## Gd₅Si₃C in P6₃/mcm, hexagonal
r²SCAN results
mean Bader charge on gadolinium atoms: 1.48 e
mean Bader charge on silicon atoms: -1.81 e
mean Bader charge on carbon atoms: -1.95 e